{"formula": "A-lanthanum oxide", "case": "antimony atom occupying a lanthanum lattice site", "xc": "HSE06", "remark": "r2SCAN misplaces the host's 4f levels; the host's gap may be too narrow", "charge-state transition level (+2/0) referenced to the VBM [eV]": 2.45, "charge-state transition level (+2/0) under the CBM [eV]": 2.83}
{"formula": "sinoite (disilicon dinitride oxide)", "case": "oxygen divacancy, ground-state structure at each charge state q", "xc": "DD-r²SCAN", "remark": "its two charges lie on unlike sites or axes; not checked against measurements", "charge-state transition level (+2/0) referenced to the VBM [eV]": 2.14, "pressure coefficient of the energy separation from the VBM up to the (+2/0) level [meV/GPa]": -35, "pressure coefficient of the depth of the (+2/0) charge transition level below the conduction band edge [meV/GPa]": 99}